First-principles data

At the r²SCAN level, O2RbRh [R-3m, #166] (remark: doubtful) shows an electron band mass of 1.82 m_0.

According to GGA-PBEsol, KNaGe2H6 [Pm] has an electron band mass of 0.38 m_0.

According to GGA-PBEsol, ZnScGaSe3Te [P1] has an electron band mass of 0.66 m_0.

At the LDA level, AuPSe4 [P-1, #2] (remark: doubtful) shows an electron band mass of 0.47 m_0.

According to r²SCAN, Br6InRb2Sc [R-3, #148] (remark: doubtful) has an electron band mass of 1.19 m_0.

At the LDA level, C5Si4Ti [I-4, #82] shows an electron band mass of 1.05 m_0.

At the AK13 level, PtS2SeSn [C2/m, #12] shows an electron band mass of 0.94 m_0.

According to GGA-PBEsol, GeMg2O4 [Imma, #74] has an electron band mass of 0.32 m_0.

At the r2SCAN+D3(BJ)-ATM level, Al2GeMgO6 [R3, #146] shows an electron band mass of 0.42 m_0.

According to PBEsol+D3(BJ), Cd7S6Se [R3m, #160] has an electron band mass of 0.10 m_0.

At the r²SCAN level, ordered Mg0.5Cd0.5SiAs2 [I-4, #82] shows an electron band mass of 0.23 m_0.

According to r2SCAN+rVV10, ordered AlP0.25As0.25Sb0.5 [R3m, #160] has an electron band mass of 0.35 m_0.

According to vdW-DF-cx, Ba2O6SrZn3 [C2, #5] has an electron band mass of 0.36 m_0.

According to BEEF-vdW, BiOSe [I4/mmm, #139] has an electron band mass of 0.29 m_0.

According to TM, ordered Mg0.8Cd0.2Te [I-4m2, #119] has an electron band mass of 0.18 m_0.

At the TASK level, Pb5SnS5Se [P3m1] (remark: doubtful) shows an electron band mass of 0.20 m_0.